orthorhombic BaO6PbSn2 (Amm2, No. 38), -1.6% biaxial strain in the (001) plane / PET-OMat-S (machine-learned potential) / elastic strain energy: 6.491 meV per atom / average in-plane normal stress (+ tensile, − compressive): -4.617 GPa
orthorhombic Nb2Si4TiV (Pmm2, No. 25), +1.2% uniaxial strain along [100] / MACE-MPA-0 (machine-learned potential) (remark: doubtful: it relaxed to a cell whose proportions differ from the given one's by over 8%) / elastic strain energy: 0.400 meV per atom / σ_uniaxial (tensile > 0): 0.755 GPa
orthorhombic Ge2N4Si (Imma, No. 74), -1% biaxial strain in the (001) plane / SevenNet-0+D3(BJ) (machine-learned potential) / elastic strain energy: 2.113 meV per atom / average in-plane normal stress (+ tensile, − compressive): -3.647 GPa
orthorhombic PtSn4 (Ccce, No. 68), +1% biaxial strain in the (001) plane / rev-vdW-DF2 (remark: doubtful) / elastic strain energy: 1.561 meV per atom
Zr2WMo3N6 (P3m1), +2% biaxial strain in the (11-20) plane / PET-OMat-S (machine-learned potential) / elastic strain energy: 16.90 meV per atom / average in-plane normal stress (+ tensile, − compressive): 12.27 GPa
layered perovskite O4Sr2Ti, -1.5% biaxial strain in the (100) plane / PBEsol / elastic strain energy: 5.850 meV per atom / average in-plane normal stress (+ tensile, − compressive): -4.811 GPa
trigonal BaO9SnSr2Ti2 (P3m1, No. 156), +1% biaxial strain in the (11-20) plane / PBE / elastic strain energy: 1.992 meV per atom / average in-plane normal stress (+ tensile, − compressive): 2.541 GPa
orthorhombic C14GeSi (Imm2, No. 44), +1.5% biaxial strain in the (100) plane, other dimensions held / CHGNet 0.3.0 (machine-learned potential) / elastic strain energy: 8.113 meV per atom / average in-plane normal stress (+ tensile, − compressive): 11.69 GPa
monoclinic Ba2LaNbO6 (C2/m, No. 12), -3% biaxial strain in the (100) plane / PET-OMAD-S+D3(BJ) (machine-learned potential) / elastic strain energy: 21.78 meV per atom / average in-plane normal stress (+ tensile, − compressive): -7.538 GPa
orthorhombic O6Si2Sn (C222, No. 21), -1.5% biaxial strain in the (100) plane / MACE-MPA-0 (machine-learned potential) / elastic strain energy: 2.924 meV per atom / average in-plane normal stress (+ tensile, − compressive): -1.903 GPa
orthorhombic Al4PSb3 (Pmm2, No. 25), +2% biaxial strain in the (001) plane / MACE-MPA-0+D3(BJ) (machine-learned potential) / elastic strain energy: 5.029 meV per atom / average in-plane normal stress (+ tensile, − compressive): 1.493 GPa
2H-MoTe2 (P6_3/mmc, No. 194), -2% uniaxial strain along [11-20] / rev-vdW-DF2 / elastic strain energy: 4.021 meV per atom / σ_uniaxial (tensile > 0): -2.544 GPa